First-principles data

ordered Hf0.5Zr0.5O2 [Pc, #7], Mn interstitial, ordered phase of the alloy, lowest-energy point on the hopping path; HSE (remark: a rival form or path lies close; the supercell may bias an open shell's anisotropy; not checked against measurements); lowest principal value of the elastic dipole (positive if it expands the crystal) (charge +3, Fermi level at the valence band top): 13.8 eV; middle principal value of the elastic dipole (positive if it expands the crystal) (charge +3, Fermi level at the valence band top): 19.1 eV; highest principal value of the elastic dipole (positive if it expands the crystal) (charge +3, Fermi level at the valence band top): 37.4 eV